With r2SCAN meta-GGA, we obtain for Nb2Ta2ZrHf3Ge4 (C2, #5) a mean interatomic distance between zirconium and its 5 nearest neighbouring atoms of 2.792 Å and a mean interatomic distance between hafnium and its 5 nearest neighbouring atoms of 2.791 Å.